First-principles data

Compound  Space group  System  Functional  Remark  Result
Hf1 O4 Zr1  Pc  (Al_Zr–Ta_Hf) defect complex, polar orthorhombic phase, Hf and Zr in alternate (001) planes, charge -1, spin 1/2, about C1 symmetry, nucleus: Zr with 7 O at 2.05 to 2.31 Å, 3.43 Å from the atom with the most spin  DD-PBE0 on HSE06 geometries  -  Voronoi spin population of the atom 0.007 electrons
monoclinic HfO2  P21/c  F on O's site next to Sc on Hf's site, charge -1, spin 1/2, on the O site with 3 Hf at a mean 2.08 Å, about C1 symmetry, nucleus: Hf with 7 O at 2.04 to 2.24 Å, 3.54 Å from the atom with the most spin  DD-PBE0 on HSE06 geometries  -  Voronoi spin population of the atom 0.010 electrons
wurtzite AlN  -  (Hf_Al–S_N) defect complex, charge 0, spin 1, about C3v symmetry, nucleus: Al with 4 N at 1.84 to 1.91 Å, 3.2 Å from the atom with the most spin, mean of 6 alike  HSE06  -  Voronoi spin population of the atom 0.031 electrons; l = 0 projected spin population in the atom's PAW sphere 0.001 electrons; PAW-sphere p spin population of the atom 0.003 electrons; d-projected spin magnetization within the atom's PAW sphere 0.004 electrons
zinc-blende GaP  F-43m  (Te_P–V_P) defect complex, charge +1, spin 1/2, about C1 symmetry, nucleus: P with 4 Ga at 2.35 to 2.38 Å, 2.38 Å from the atom with the most spin  r2SCAN on HSE06 geometries  this charge is never the stable one  Voronoi spin population of the atom 0.051 electrons
zinc-blende SiGe  -  vanadium interstitial defect, an ordered alloy, charge +1, spin 2, about Td symmetry, nucleus: Si with 4 Ge at 2.40 Å, 4.62 Å from the atom with the most spin, mean of 12 alike  PBEsol on HSE06 geometries  the ground state is unsure; not a gapped ground state in this method  Voronoi spin population of the atom 0.008 electrons
diamond cubic Si  Fd-3m  S on Si's site next to interstitial F, charge 0, spin 1/2, about Cs symmetry, nucleus: Si with 4 Si at 2.36 to 2.37 Å, 8.06 Å from the atom with the most spin  r2SCAN on HSE06 geometries  probably depends on the cell's size; sensitive to the k-mesh  Voronoi spin population of the atom 0.007 electrons
hafnon (HfSiO4)  -  (Al_Si–B_Si) defect complex, charge -1, spin 1/2, about Cs symmetry, nucleus: Hf with 8 O at 2.08 to 2.36 Å, 2.36 Å from the atom with the most spin  PBEsol on HSE06 geometries  -  Voronoi spin population of the atom -0.008 electrons
monoclinic ZrO2  P21/c  Cl on O's site next to Hf on Zr's site, charge 0, spin 1/2, on the O site with 3 Zr at a mean 2.09 Å, about C1 symmetry, nucleus: Zr with 6 O at 2.10 to 2.27 Å and 1 Cl at 2.44 Å, with the most spin  PBEsol on HSE06 geometries  -  Voronoi spin population of the atom 0.291 electrons